crystal, symmetry, functional, VB1–VB2 splitting in the spin channel of the VBM [eV]
orthorhombic NiFeO(PO4), Pnma, r2SCAN+U, 0.00
rhombohedral BaNi4O8, R-3m, r2SCAN+U, 0.12